Simulation summary

formula & symmetry & case & method & nearest-neighbour distance of Be in the bulk, charge state -1 [Å] & net charge on the beryllium atom from Löwdin population analysis, for the bulk defect with total charge -1 [e] \\
\hline
indium monophosphide (InP) & F-43m & beryllium on the indium site at the undissociated screw dislocation, Burgers vector 1/2⟨110⟩, line along ⟨110⟩, core structure: glide set, reconstructed with a double period, one defect per 16.7 Å of line & DFT (r2SCAN) & 2.26 & 1.37 \\